Calculated properties

Compound & Symmetry & System & Theory & Remark & Result \\
\hline
PbCaW$_{2}$S$_{6}$ & P4/mmm & - & DFT-PBEsol & doubtful & density of states within about 0.2 eV of the Fermi level 0.367 states/eV per atom \\
zinc & P6/mmm & - & DFT-PBEsol & - & density of states within about 0.2 eV of the Fermi level 0.308 states/eV per atom \\
TiTaC$_{2}$ & R$\bar{3}$m & - & RPBE & - & density of states within about 0.2 eV of the Fermi level 0.294 states/eV per atom; mean Fermi velocity 6.855 10⁵ m/s \\
Fe$_{7}$Pd & Cmmm & uniaxial [100] strain of +2% & DFT (LDA) & - & density of states within about 0.2 eV of the Fermi level 0.952 states/eV per atom; spin polarisation near the Fermi level 0.40 %; largest spin moment on one atom 2.710 μB \\